When intermetallic LaYScGa2 (F222, orthorhombic) is calculated with DFT (PBEsol), the volume is 25 Å³ per atom.
We ran DFT (PBEsol) on AlInBSb3 (Cm, monoclinic) and found that its volume is 27 Å³ per atom.
We ran r2SCAN meta-GGA on ScUCo3Ge (scandium uranium cobalt germanide) (P63mc, hexagonal) and found that its volume is 14 Å³ per atom.
When Y3GaO (yttrium gallium oxide) (Cmcm, orthorhombic) is calculated with r2SCAN meta-GGA, the volume is 21 Å³ per atom.
We ran HSE06 hybrid DFT on intermetallic Nb2VCr21 (C2/m, monoclinic) and found that its volume is 12 Å³ per atom.
When intermetallic BaNi2Ga2 (I4/mmm, tetragonal) is calculated with PET-OMat-S (machine-learned potential), the volume is 20 Å³ per atom.
When RuRhTe4 (ruthenium rhodium telluride) (P21/c, monoclinic) is calculated with MACE-MPA-0 (machine-learned potential), the volume is 23 Å³ per atom.
When SbVO4 (Cmc21) is calculated with r2SCAN meta-GGA, the volume is 13 Å³ per atom.